[r2SCAN+rVV10] wurtzite ZnO(0001) capacitor with short-circuited Cu(111) electrodes, tFE = 8 cation layers, Cu (FCC) strained to match the FE, single domain, abrupt metal/FE interfaces (remark: not checked against measurements; sensitive to the k-mesh; a band edge is near the Fermi level in r2SCAN+rVV10, so carriers may spill into the film): dielectric displacement at the film centre = 88.1 μC/cm²
[r2SCAN+rVV10] tetragonal P4mm BaTiO₃ (001) grown on a SrO-terminated SrRuO₃(001) bottom electrode and capped with a Pd(001) top electrode, in short circuit, N = 17 cation planes, TiO₂ termination, cubic-perovskite SrRuO₃ and fcc Pd strained into registry with the film, abrupt monodomain model, down-polarized (remark: not checked against measurements; sensitive to spin; a band edge is near the Fermi level in r2SCAN+rVV10, so carriers may spill into the film): dielectric displacement at the film centre = 30.7 μC/cm²
[r2SCAN+rVV10] short-circuited SrVO₃(001)/wurtzite GaN(0001)/SrVO₃(001) capacitor with VO₂-terminated electrodes, 8 cation layers thick, cubic perovskite SrVO₃ strained to match the film, single domain with abrupt interfaces (remark: not checked against measurements; an electrode reconstructed; sensitive to spin; a band edge is near the Fermi level in r2SCAN+rVV10, so carriers may spill into the film): dielectric displacement at the film centre = 125.1 μC/cm²
[r2SCAN+rVV10] (0001)-oriented wurtzite-type Al₀.₈₆Sc₀.₁₄N between N-terminated MoN(0001) electrodes at zero bias, abrupt-interface single-domain slab with 8 cation planes, minority cations forming ordered zigzag chains, film lattice imposed in plane on NiAs-type MoN (remark: not checked against measurements; an electrode reconstructed; sensitive to spin): dielectric displacement at the film centre = 127.6 μC/cm²